According to PBE+D3(BJ), Cl substituting for Se (site 2 of 3) in Ga4TeSe3 (space group P3m1) (1 in 12) has a lattice parameter a of 3.871 Å, a cell parameter along the c axis of 16.06 Å, a mean dopant–neighbour distance over the 3 closest atoms of 2.587 Å and a ΔV<sub>atom</sub>/V<sub>atom</sub> of 0.115 %.
According to DFT (LDA), the (11-20) facet of MgSnN<sub>2</sub> (space group R3m) (6.8 Å film) has an EA of 4.95 eV.
According to DFT-PBEsol, AgAl (space group Pm) has a N(E) within ~0.4 eV of E<sub>F</sub> of 0.306 states/eV per atom.
At the optB86b-vdW level, the (11-20) surface of PtSeTe (space group P-3m1) (7.8 Å film) shows an electron work function of 5.11 eV.